CaSn<sub>3</sub>Te<sub>4</sub> in R-3m, (01-18) surface plane by r²SCAN+rVV10 -> valence band maximum below the vacuum level 4.3 eV